DFT (r2SCAN) gives CaMnBi2 intermetallic (P4/nmm) (remark: not the ground state) a net magnetic moment of 1.0 μB/atom.
DFT (PBE) gives a (100)-oriented surface of Ni2MnGa intermetallic (I4/mmm) (7.6 Å film) a net magnetic moment of 1.1 μB/atom.
vdW-DF-cx predicts that the (100) surface of rutile VO2 (P42/mnm) (11.5 Å film) has a net magnetic moment of 0.3 μB/atom.
BLYP predicts that the (100) surface of TiNbO4 (I-4m2) (3.9 Å film) (remark: doubtful) has a net magnetic moment of 0.0 μB/atom.